Simulation summary

## Mo₆Ga₃₁ in P1̄, No. 2
r²SCAN results
n(Mo 4d) per atom summed over filled states: 5.7
normalized first moment of the occupied Mo 4d projected density of states about E_F: -2.90 eV
n(Ga 4s) per atom summed over filled states: 1.1
normalized first moment of the occupied Ga 4s projected density of states about E_F: -6.57 eV
n(Ga 4p) per atom summed over filled states: 1.9
normalized first moment of the occupied Ga 4p projected density of states about E_F: -4.09 eV

## NbFe₉Al₂ in P4/mmm, No. 123
r²SCAN results
n(Nb 4d) per atom summed over filled states: 4.4
normalized first moment of the occupied Nb 4d projected density of states about E_F: -3.23 eV
n(Fe 3d) per atom summed over filled states: 6.8
normalized first moment of the occupied Fe 3d projected density of states about E_F: -2.71 eV
n(Al 3p) per atom summed over filled states: 2.6
normalized first moment of the occupied Al 3p projected density of states about E_F: -4.06 eV

## V₁₀Si₆N in P3̄1m, No. 162
r²SCAN results
n(V 3d) per atom summed over filled states: 4.0
normalized first moment of the occupied V 3d projected density of states about E_F: -2.29 eV
n(Si 3p) per atom summed over filled states: 3.0
normalized first moment of the occupied Si 3p projected density of states about E_F: -4.04 eV
n(N 2p) per atom summed over filled states: 4.1
normalized first moment of the occupied N 2p projected density of states about E_F: -6.07 eV

## meisserite (Na₅UO₂(HSO₄)(SO₄)₃·H₂O)
r²SCAN results
n(U 6d) per atom summed over filled states: 1.7
occupied U 6d band centre relative to the VBM: -4.04 eV
n(U 5f) per atom summed over filled states: 2.6
occupied U 5f band centre relative to the VBM: -2.07 eV
n(H 1s) per atom summed over filled states: 0.4
occupied H 1s band centre relative to the VBM: -7.50 eV